Computed values

Crystal & Symmetry & Case & Functional & Vertical relaxation of surface strontium (negative towards the centre of the slab) [Å] \\
\hline
SrC6 & P63/mmc & (0001) surface plane, outermost layer a half layer of Sr, subsurface 6 C & DFT-r2SCAN & -0.03 \\